Calculated properties

PBEsol run on In1 Mg1 Pd1 Ti1 [P4mm], at the lattice parameters of MgTiCuIn finished: phonon contribution to the basal-plane electrical resistivity at 300 K = 48.83 uOhm cm, c-axis resistivity due to electron-phonon scattering at 300 K = 36.83 uOhm cm, electron-phonon coupling constant λ = 0.799, mean free path of electrons at 300 K = 4.094 nm
MS-B86bl run on Al1 Cu1 Ru2 [P4mm] finished: atomic volume = 13.0 Å³ per atom
r2SCAN run on Mg2 Na2 Sn1 Te4 [C2/m] finished: enthalpy of formation = -0.84 eV/atom
N12 run on As3 Ga5 P1 Sb1 [R3m] finished: atomic volume = 23.1 Å³ per atom